Simulation summary

| Compound | Case | Method | Remark | Result |
|---|---|---|---|---|
| AlN | zinc interstitial, charge state +2, free-carrier scattering neglected, defect concentration 1 × 10²⁰ cm⁻³, directionally averaged | PBEsol (partly with r²SCAN force constants) + T-matrix and Boltzmann transport | the same calculation in r2SCAN missed its lab check on dopants that give free carriers; the defect's scattering is probably a little low | loss of lattice thermal conductivity (LTC) at 300 K 65 %; additional thermal resistivity at 300 K 6.0 m K/kW |
| TMS-functionalized α-cristobalite SiO2(101) with 2.4 O-TMS and 2.4 OH per nm² | O atom (in C3H6O2; bonded to C, and to Si of the surface) of reacted EtCOOH (turned into C4H9O2 (with CH3 from the slab, on Si)), θ = 0.61 nm⁻² | PBEsol ΔSCF on r²SCAN+rVV10 geometries | not checked against measurements; one of several forms of this termination; other products may be lower | core-level O 1s binding-energy shift (relative to O bonded to C in gaseous EtCOOH) -1.71 eV |
| Ir(CH2CHCH2)(CH2CCH2) adsorbed on Si-terminated IrSi(011) (axes b < a < c) | - | r²SCAN+rVV10//rev-vdW-DF2 | the same calculation in rev-vdW-DF2 missed its lab check | formation energy relative to Ir(s), CH4(g) and H2(g) 5.12 eV |
| bare W(110) | reaction SiMe2(nOct)(NMe2) → SiC11H26N* + CH3* (SiMe2(nOct)(NMe2) = (dimethylamino)dimethyl(octyl)silane), 1.48 nm² cell | optB88-vdW//r²SCAN+rVV10 | not checked against measurements | adsorbed-product state energy with respect to the isolated reactants (with annealing of the surface) -2.83 eV |
| W(CO)6 adsorbed on bare Si(100), with buckled dimers (p(2×2)) | coverage 0.85 per nm², intact | ωB97M-V//r²SCAN+rVV10 | the same calculation in r2SCAN+rVV10 missed its lab check; at best metastable, as a reacted form is lower in r2SCAN+rVV10 | E_ads (negative for stable adsorption) -0.85 eV |
| SF6 on Si0.5Ge0.5(100)-(2×1):Cl, one Cl on every dimer atom | molecular adsorption, coverage 0.82 nm⁻² | r²SCAN+rVV10 | one random arrangement of the alloy | energy cost of deforming the surface to its adsorbed geometry 0.00 eV; molecular deformation energy on adsorption 0.00 eV; interaction energy of the strained adsorbate and surface in the distortion/interaction analysis -0.20 eV; nonlocal dispersion contribution to the adsorption energy -0.17 eV |
| amorphous HfO2 surface with an OH density of 6.7 nm⁻² | reaction O-H* + HfCp2Me2 → O-Hf(C5H5)2Me* + CH4 (HfCp2Me2 = bis(cyclopentadienyl)dimethylhafnium) at a full inhibitor layer of butanethiol (bound by BuSH + OH* → C4H9S* + H2O; 3.3 per nm²), less one molecule per cell,, at a gas pressure of 10 Pa, in a 1.19 nm² simulation cell | transition-state theory on r²SCAN+rVV10 | not checked against measurements; from a constrained structure, not a true saddle; one patch of a glass that a learned potential made; the top may be a constrained point on the way into the layer; with estimated vibrations | log10 of the site-normalised net rate (s⁻¹) at 150 °C, parallel reactions not considered 1.1; log10 of the site-normalised net rate (s⁻¹) at 250 °C, parallel reactions not considered 0.4; log10 of the site-normalised net rate (s⁻¹) at 350 °C, parallel reactions not considered -0.1 |
| gas-phase reaction InH3(NH3) → InH3 + NH3 | - | a collision-limit estimate on CCSD(T)//PBE0-D3(BJ) | not checked against measurements | log₁₀ of the upper-bound high-pressure-limit rate coefficient in s⁻¹ at 200 °C 8.3; log₁₀ of the upper-bound high-pressure-limit rate coefficient in s⁻¹ at 300 °C 9.7; log₁₀ of the upper-bound high-pressure-limit rate coefficient in s⁻¹ at 400 °C 10.6 |